First-principles data

* wurtzite AlN, As-for-N substitution (As_N), charge +1, spin 1/2, about C3v symmetry, nucleus: Al with 4 N at 1.88 to 1.90 Å, 3.61 Å from the atom with the most spin, mean of 6 alike: r²SCAN on HSE06 geometries (remark: the isotropic part lacks core polarization) ²⁷Al Fermi contact coupling A_iso -2.22 MHz, ²⁷Al dipolar hyperfine coupling b (A∥ = a_iso + 2b) 0.28 MHz
* alpha-Al2O3 (R-3c), vacancy of O, charge +1, spin 1/2, about C2 symmetry, nucleus: Al with 5 O at 1.79 to 1.96 Å, 2.94 Å from the atom with the most spin, mean of 2 alike: DD-PBE0 on HSE06 geometries (remark: the isotropic part lacks core polarization) ²⁷Al Fermi contact coupling A_iso 28.7 MHz, ²⁷Al dipolar hyperfine coupling b (A∥ = a_iso + 2b) 5.79 MHz